Calculated properties

HCl* → Cl* + H* on NiSi(111) (Ni/Si-terminated) with 6.9 Cl/nm² preadsorbed (in-plane cell area 1.16 nm²) was studied in harmonic transition-state theory on RPBE//rev-vdW-DF2 (remark: the layer rearranges into a higher form than its reference, and a lower one may exist), where its log10 k_b (s⁻¹ per site, unit coverages) at 300 °C equals 4.6.
Within harmonic transition-state theory on r2SCAN+rVV10//rev-vdW-DF2, the elementary step AlBr2* + * → AlBr* + Br* on W(110) (remark: the same calculation in rev-vdW-DF2 missed its lab check on barriers) is found to have a log10 k_b (s⁻¹ per site, unit coverages) at 300 °C of 8.8.
Within harmonic transition-state theory on rev-vdW-DF2, the reaction Ru(dmpd)2* + O* → Ru(CH3C(CH2)CC(CH2)CH3)(dmpd)* + OH* on Ru(10-11) (dmpd: 2,4-dimethylpentadienyl) (remark: this method missed its lab check on barriers; close to its periodic image, so may depend on the cell's size) is found to have a log10 k_b (s⁻¹ per site, unit coverages) at 300 °C of -20.9.
Within harmonic transition-state theory on optB88-vdW//rev-vdW-DF2, the surface reaction SiH3Cl* → SiH3* + Cl* on nickel-terminated δ-Ni2Si(100) (axes b < a < c) precovered with 13.4 silicon atoms/nm² (in-plane cell area 1.05 nm²) (remark: the same calculation in rev-vdW-DF2 missed its lab check on clean surfaces' barriers; the surface itself rearranges) is found to have a log10 k_b (s⁻¹ per site, unit coverages) at 300 °C of -3.4.
Within harmonic transition-state theory on RPBE//rev-vdW-DF2, the reaction Ni(EtCp)2* → Ni(cyclo[C(CHCH3)CHCHCHCH])(EtCp)* + H* on Al-terminated NiAl(100) (remark: a bond is so stretched that an adsorbate may be little more than its pieces) is found to have a log10 k_b (s⁻¹ per site, unit coverages) at 300 °C of -14.9.
SiBr2CH3* → SiBrCH3* + Br* on the Si-terminated (10-11) surface of hexagonal MoSi2 was studied in harmonic transition-state theory on r2SCAN+rVV10//rev-vdW-DF2 (remark: the same calculation in rev-vdW-DF2 missed its lab check on barriers; the surface itself rearranges; no saddle, as the path falls straight to the products), where its log10 k_b (s⁻¹ per site, unit coverages) at 300 °C equals 3.3.
Within harmonic transition-state theory on rev-vdW-DF2, scission of surface-bound Zn(C2H5)Cl into surface-bound ZnCl and C2H5 on Ir(111) (remark: this method missed its lab check on barriers) is found to have a log10 k_b (s⁻¹ per site, unit coverages) at 300 °C of 3.8 and a log10 γ at 300 °C, γ = reaction probability per gas-surface collision of 0.0.
the reaction Hf(CH3)2Cp2* + H* → Hf(CH3)Cp2* + CH4* on Hf/N-terminated HfN(100) was studied in harmonic transition-state theory on RPBE//rev-vdW-DF2 (remark: further bonds break past the saddle), where its log10 k_b (s⁻¹ per site, unit coverages) at 300 °C equals -1.1.
the elementary step SiH3SiH(ad) → SiH3(ad) + SiH(ad) on HfSi(210) terminated by Si atoms (axis order b < c < a) was studied in harmonic transition-state theory on r2SCAN+rVV10//rev-vdW-DF2 (remark: the same calculation in rev-vdW-DF2 missed its lab check on barriers), where its log10 k_b (s⁻¹ per site, unit coverages) at 300 °C equals 8.2.
the reaction BH3* → BH2* + H* on Mo(110) precovered with 10.7 O per nm² (1.12 nm² cell) was studied in harmonic transition-state theory on rev-vdW-DF2 (remark: this method missed its lab check on clean surfaces' barriers; the layer rearranges into a higher form than its reference, and a lower one may exist; the layer rearranges into a lower form than its reference; the layer has a lower arrangement that the search missed), where its log10 k_b (s⁻¹ per site, unit coverages) at 300 °C equals 10.1.
Within harmonic transition-state theory on RPBE//rev-vdW-DF2, the elementary step SiFI3* → SiI3* + F* on the Si-terminated ZrSi2(021) surface, axes c < a < b (remark: the path may rise further; only an estimate, as no saddle converged; further bonds break past the saddle) is found to have a log10 k_b (s⁻¹ per site, unit coverages) at 300 °C of 6.7 and a log10 γ at 300 °C, γ = reaction probability per gas-surface collision of -7.5.
the reaction CH3NCH2* → CH3NCH* + H* on Al/Ru-terminated RuAl(110) was studied in harmonic transition-state theory on r2SCAN+rVV10//rev-vdW-DF2 (remark: the same calculation in rev-vdW-DF2 missed its lab check on barriers; the slab's lower magnetic state isn't used), where its log10 k_b (s⁻¹ per site, unit coverages) at 300 °C equals 6.4 and its log10 γ at 300 °C, γ = reaction probability per gas-surface collision equals 0.0.